Calculated properties

A defect pair of a zinc monovacancy and substitutional fluorine on the oxygen site (V_{Zn}–F_{O}) in zincite (zinc monoxide) (charge +1, spin 1, about Cs symmetry, nucleus: Zn with 4 O at 1.94 to 2.00 Å, 2.0 Å from the atom with the most spin, mean of 2 alike) was studied in DD-PBE0 on HSE06 geometries (remark: the isotropic part lacks core polarization), where its isotropic ⁶⁷Zn hyperfine coupling a equals -9.40 MHz and its axial ⁶⁷Zn hyperfine coupling b (A∥ = a + 2b) equals -0.93 MHz.
Within r²SCAN on HSE06 geometries, substitutional iron on the gallium site (Fe_{Ga}) in InGaZnO₄ (indium gallium zinc oxide) (space group P2/m) (Ga and Zn ordered in rows, charge +1, spin 2, about Cs symmetry, nucleus: Zn with 4 O at 1.97 to 2.00 Å, 3.33 Å from the atom with the most spin, mean of 2 alike) (remark: the isotropic part lacks core polarization) is found to have an isotropic ⁶⁷Zn hyperfine coupling a of 1.76 MHz and an axial ⁶⁷Zn hyperfine coupling b (A∥ = a + 2b) of 0.37 MHz.
A defect pair of a substitutional zinc dopant and a substitutional zinc dopant (Zn_{Si}–Zn_{Si}) in diamond cubic elemental silicon (space group Fd3̄m) (charge +1, spin 1/2, about C2h symmetry, nucleus: Zn with 3 Si at 2.37 to 2.41 Å and 1 Zn at 2.77 Å, part of the defect, 2.37 Å from the atom with the most spin, mean of 2 alike) was studied in HSE06 (remark: probably depends on the cell's size; sensitive to the k-mesh; the isotropic part lacks core polarization), where its isotropic ⁶⁷Zn hyperfine coupling a equals -16.6 MHz and its axial ⁶⁷Zn hyperfine coupling b (A∥ = a + 2b) equals 5.17 MHz.